Compound, Space group, Theory, Remark, Calculated energy band gap [eV]
cubic Mn4 Ta1 Ti1, "F-43m, cubic", LAK, doubtful, 0.00